Calculated properties

Within HISS, an O vacancy complexed with added hydrogen near the interface of a SiO2 film with its Si(001) substrate (distance from interface 1 into the amorphous SiO2: 5.3 Å) (remark: one site in one model; one charge is only metastable; the same calculation in HSE06 missed its lab check) is found to have a (0/-1) charge transition level above the Si VBM of 1.72 eV.